compound, case, method, remark, result
amorphous In-Ga-Zn oxide (In:Ga:Zn = 1:4:1), nearest metal to an H on metal at an O vacancy holding one H (charge +1), HSE06 ΔSCF on r²SCAN geometries, "not checked against measurements; a learned potential made the glass; without the cell's charged background, about 0.2 eV higher per unit of positive charge", "average Ga 2p binding energy shift for 21 sites occupied by Ga, with respect to the Ga average in the defect-free film 0.14 eV; minimum Ga 2p core-level binding-energy shift over 21 Ga sites (relative to the Ga mean in the defect-free film) -0.52 eV; maximum ΔEB(Ga 2p) over 21 Ga-occupied sites, referenced to the mean for Ga in the defect-free film 0.72 eV; relative Ga 2p binding energy (Ga mean in the defect-free film set to zero), mean across the 14 sites with 3 O + 1 H coordination 0.24 eV; relative Ga 2p binding energy (Ga mean in the defect-free film set to zero), mean across the 7 sites with 4 O + 1 H coordination -0.06 eV"
amorphous Ga-Zn oxide (Ga:Zn = 5:1), "Ga atom (neighbours O at 1.82, 1.82, 1.82 and 1.95 Å; nearest metal Ga at 3.00 Å; 2.41 Å from the defect) at interstitial H (charge +1; as a hydroxyl; nearest metals Ga at 2.4 Å, Ga at 2.4 Å, Ga at 2.4 Å, Ga at 2.5 Å and Ga at 2.9 Å)", HSE06 ΔSCF on r²SCAN geometries, "not checked against measurements; a learned potential made the glass; without the cell's charged background, about 0.2 eV higher per unit of positive charge", XPS chemical shift ΔEb of the Ga 2p level relative to its mean in the defect-free film 0.48 eV